First-principles data

interstitial H near the interface of HfO2 on Si(001), 7.9 Å into the Si from interface 2, the lower (001) face of Si against HfO2, bonded to 2 Si at charge +1, bonded to 1 Si at charge -1 | DFT-HSE06 (remark: one site in one model; its depth differs with its charge; this method missed its lab check; includes rebonding) | configuration coordinate displacement ΔQ for the +1/-1 transition 8.2 amu^½ Å
amorphous InGaZnO_x (In/Ga/Zn molar ratio 4/2/3), O atom (bonded to 1 In and 2 Zn; 2.22 Å from the defect) at an O vacancy (charge +2; the missing O was bonded to 2 In and 2 Ga; nearest metals Ga at 2.3 Å, In at 2.3 Å, Ga at 2.6 Å, In at 2.6 Å and In at 3.4 Å) | LAK on r²SCAN geometries (remark: such values missed their lab check; a learned potential made the glass; the sign means little, as η is near 1) | electric quadrupole coupling constant C_Q of the O-17 nucleus -3.92 MHz
an isolated pair of neutral V and Fe atoms, lowest electronic state found, classical scattering by the repulsive part of the potential, by centre-of-mass energy | scalar-relativistic CCSD(T) (remark: not checked against measurements; less sure, as one determinant describes the pair poorly) | elastic momentum-transfer cross section Q<sub>m</sub> at 100 eV 2.79 Å² | elastic momentum-transfer cross section Q<sub>m</sub> at 300 eV 1.77 Å² | elastic momentum-transfer cross section Q<sub>m</sub> at 1000 eV 0.990 Å² | elastic momentum-transfer cross section Q<sub>m</sub> at 3000 eV 0.510 Å²
the reaction MoO2Cl2* + H* → MoO2Cl* + HCl* on Si-terminated hexagonal MoSi2(10-11) | harmonic transition-state theory on RPBE//rev-vdW-DF2 (remark: the saddle is only one stage's, and another may be higher; DFT didn't follow the whole path) | 200 °C forward rate constant per site at unit coverages, log10(k/s⁻¹) -1.3 | 300 °C forward rate constant per site at unit coverages, log10(k/s⁻¹) 1.4 | 400 °C forward rate constant per site at unit coverages, log10(k/s⁻¹) 3.2 | lg(k<sub>rev</sub>/s⁻¹) at 300 °C, site-normalised, unit coverages 5.8
Ge dangling bond back-bonded to three Ge atoms near the GeO<sub>2</sub>/Ge(001) interface, 1.5 Å into the Ge from interface 2, total charge 0, reaction: Ge-H → bare Ge + H in a nearby bond | r²SCAN + transition-state theory with a kT/h prefactor (remark: one path at one site in one model; may include a change elsewhere in the stack; more than one step, with one saddle converged; the products have a lower arrangement; not checked against measurements) | decadic logarithm of the ZPVE-corrected rate constant of the reverse reaction in s⁻¹ at 125 °C 6.6 | decadic logarithm of the ZPVE-corrected rate constant of the reverse reaction in s⁻¹ at 400 °C 9.4
free pair of neutral thallium and lead atoms, pair energy minus the sum of the isolated-atom energies, lowest state found | scalar-relativistic LDA (remark: not checked against measurements) | energy relative to the separated atoms at R = 1 Å 423.8 eV | energy relative to the separated atoms at R = 1.1 Å 271.4 eV
gaseous MoCp(CO)(NO)⁻, anion of: carbonyl(cyclopentadienyl)(nitrosyl)molybdenum | ωB97M-V//ωB97X-D3(BJ) | GS spin multiplicity 2
clean molybdenum (110) surface, reaction Ru(tmm)(CO)3 → C7H5O3Ru* + H* (by C-H scission; Ru(tmm)(CO)3 = tricarbonyl(trimethylenemethane)ruthenium) at a full inhibitor layer of acetylacetone (enol) (bound by Hacac → C5H7O2* + ½ H2; 3.3 per nm²), surface cell area 1.54 nm², p = 10 Pa | transition-state theory on r²SCAN+rVV10 (remark: not checked against measurements; with estimated vibrations) | lg(A/s⁻¹) for the forward reaction of the adsorbed reactant, T = 250 °C 10.6 | log10 of the rate constant from the adsorbed state in s⁻¹ at 250 °C -16.4